Calculated properties

At the PBEsol level, Ru self-diffusion along the (21-31) twin boundary in hcp Ru (remark: the same calculation in r2SCAN missed its lab check) shows a migration barrier of the Ru vacancy (along [-12-1-3]) of 1.10 eV, a migration barrier of the Ru vacancy (in the plane, perpendicular to [-12-1-3]) of 1.10 eV, a migration barrier of the Ru self-interstitial (along [-12-1-3]) of 0.61 eV and a migration barrier of the Ru self-interstitial (in the plane, perpendicular to [-12-1-3]) of 0.61 eV.